## cubic AuIr2Te4 (#227), neutral Ir vacancy, 56-atom cell
optB88-vdW results
density of states within about 0.4 eV of the Fermi energy: 0.454 states/eV per atom

## FeB-type ZrGe(110) surface, 5.1 Å film
r2SCAN results
E_vac − EF: 4.0 eV

## monoclinic AlIn2(001) surface (#15), 13.3 Å film
MGGAC results
computed bandgap: 0.0 eV

## CoO2, Pd incorporated on the Co sublattice in a sheet, 1 in 12
r2SCAN results
density of states within about 0.4 eV of the Fermi energy: 0.442 states/eV per atom
spin polarisation near the Fermi level: -86.52 %
total spin magnetic moment of the cell: 11 μ_B
largest atomic spin magnetic moment: 0.854 μ_B

## monoclinic RaS2(010) surface (#15), 7.2 Å film
PBEsol results
E_vac − E_CBM: 2.0 eV

## Sc4P3Te (P63/mmc), Se substituting for P (site 1 of 2), 1 in 18
MS1 results
density of states within about 0.4 eV of the Fermi energy: 0.292 states/eV per atom

## rhombohedral ZrBi2CaO6 (#146), Cd incorporated on the Bi sublattice (site 2 of 2), 1 in 8
LDA results
total spin magnetic moment of the cell: 0.972 μ_B
largest atomic spin magnetic moment: 0.063 μ_B

## tetragonal Rh2Ti2La (#139), Ba incorporated on the La sublattice, 1 in 5
BEEF-vdW results
remark: doubtful: it includes the strain energy of another functional's geometry
energy of substitution: 1.2 eV

## tetragonal BiIn(100) surface (#129), 12.2 Å film
LDA results
remark: doubtful: it includes the strain energy of another functional's geometry
specific surface energy: 0.6 J m⁻²

## tetragonal Ga3Co4Ge (#123)
HSE06 results
computed bandgap: 0.0 eV

## tetragonal CuPt(001) surface (#141), 9.5 Å film
PET-OMat-S (machine-learned potential) results
specific surface energy: 1.8 J m⁻²

## tetragonal KHBr2 (#140)
HSE06 results
C44: 4.21 GPa
ν (Hill average): 0.272
polycrystalline longitudinal sound velocity: 2.630 km/s
transverse acoustic velocity vT in polycrystalline form: 1.471 km/s
Debye temperature from elastic constants: 158.9 K

## ReSeTe, Sb incorporated on the Se sublattice (site 1 of 2) in a sheet, 1 in 12
SCAN+rVV10 results
E_vac − EF: 4.9 eV

## scrutinyite (PbO2), Fe incorporated on the Pb sublattice, 25% Fe
PBEsol+DMFT results
largest persistent d-electron local moment in the paramagnet: 2.158 μ_B
maximum short-time (τ = 0) d-shell moment: 2.507 μ_B

## tetragonal SnAuCu (#139), Li incorporated on the Cu sublattice, 1 in 10
HSE06 results
density of states within about 0.4 eV of the Fermi energy: 0.246 states/eV per atom

## TiV2Mo (F-43m)
mBEEF results
density of states within about 0.2 eV of the Fermi energy: 1.772 states/eV per atom
mean Fermi velocity ⟨vF⟩: 3.569 10⁵ m/s

## Cd4Hg2SeSTe4 (C222)
r2SCAN results
K0: 45 GPa

## rhombohedral NiCoTaSi3(11-20) surface (#160), 9.6 Å film
PBEsol results
density of states within about 0.2 eV of the Fermi energy: 0.377 states/eV per atom

## trigonal AlGeO3(11-20) surface (#162), 4.8 Å film
r2SCAN+D3(BJ)-ATM results
specific surface energy: 1.7 J m⁻²

## cubic Fe15Si (#221), neutral Fe vacancy (site 2 of 4), 32-atom cell, Fe-rich
PBEsol results
E_f: 2.3 eV

## SnGe3 (Cmcm), neutral Ge vacancy (next to 2 Ge and 2 Sn), 32-atom cell
LDA results
density of states within about 0.4 eV of the Fermi energy: 0.223 states/eV per atom

## Be3N2, slab model of the (10-10) surface, about 7 Å thick, with Mg for the outermost Be
r2SCAN results
E_vac − E_CBM: 2.1 eV

## CaPd6Bi (P4/mmm), Eu substituting for Ca, 1 in 4
r2SCAN results
density of states within about 0.4 eV of the Fermi energy: 0.608 states/eV per atom
spin polarisation near the Fermi level: 27.45 %
total spin magnetic moment of the cell: 6.621 μ_B
largest atomic spin magnetic moment: 6.290 μ_B

## Pd7SnPb7 (Pm)
PET-MAD-S 1.6 (machine-learned potential) results
VRH shear modulus G: 22.53 GPa
E_Hill: 61.61 GPa
highest Γ-point phonon frequency of the simulation cell: 167.9 cm-1
formation energy referenced to the P2/m phases of Pd7Sn8 and Pd7Pb8: 6.239 meV/atom
ν (Hill average): 0.367
polycrystalline longitudinal sound velocity: 3.037 km/s